First-principles data

DFT (r2SCAN) run on YCrOTe2 (C2/m) finished: maximum atomic magnetic moment μ_max = 3.19 μB, magnetization = 0.34 T, Fermi-level spin polarization magnitude = 68 %, energy change from FM to the most stable non-FM ordering = 15 meV per magnetic atom
r²SCAN+rVV10 run on LiRhZr2S6 (R-3) finished: formation energy per atom = -1.43 eV atom⁻¹
rev-vdW-DF2 run on Th2AsP2 (P4/nmm) finished: computed band gap = 0.00 eV
r²SCAN+rVV10 run on LiBe2PCl2 (P-3m1) finished: net magnetization = 0.00 μB/atom
r²SCAN+rVV10 run on Ca5Mn2AgBi5 (C2) finished: maximum altermagnetic spin splitting = 0.15 eV, avg. altermagnetic splitting ΔE_avg = 0.033 eV, energy gain of the most stable altermagnetic configuration over the lowest non-altermagnetic one = 4.2 meV per magnetic atom
DFT (r2SCAN) run on tetratantalum hafnium pentacarbide (P63/mmc) finished: crystal density = 13.94 g cm⁻³, decomposition energy (negative if stable) = 25 meV per atom, cohesive energy = 8.39 eV atom⁻¹, total DOS at the Fermi energy = 0.22 per eV per atom
r²SCAN+rVV10 run on ThSbTe (P4/nmm) finished: G-modulus = 36 GPa, Young's modulus E = 93 GPa
DFT (r2SCAN) run on lanthanum titanium oxynitride (P-3m1) finished: V/N = 12.3 Å3/atom
r²SCAN+U run on copper(II) hexafluorotitanate (P21/c) finished: net magnetization = 0.00 μB/atom
r²SCAN+U run on NaVF3 (R-3) finished: crystal density = 3.37 g cm⁻³, decomposition energy (negative if stable) = 24 meV per atom
an optimally tuned hybrid with spin-orbit coupling run on ilmenite sodium bismuthate finished: computed band gap = 3.18 eV [expt.: band gap 2.6 eV]
DFT (r2SCAN) run on Na7(CO3)2F3 (P-6) finished: net magnetization = 0.00 μB/atom
DFT-PBEsol run on Cu2ZnO4 (Fd-3m), compare: mixture finished: band gap calculated with the PBEsol functional = 0.00 eV
DFT-PBEsol run on AlV(OH)6 (P1) (remark: the magnetic order is undecided) finished: maximum atomic magnetic moment μ_max = 1.50 μB, magnetization = 0.24 T, Fermi-level spin polarization magnitude = 100 %, energy change from FM to the most stable non-FM ordering = 4 meV per magnetic atom
G0W0 from r²SCAN (with r²SCAN's spin-orbit coupling added) run on mercury(II) bromide iodide (Cmc21) finished: computed Eg^dir (G0W0+SOC) = 3.42 eV, computed Eg,dir − Eg (G0W0+SOC) = 0.00 eV
DFT-PBE run on hafnium silicon telluride (P4/nmm) finished: formation energy per atom = -0.71 eV atom⁻¹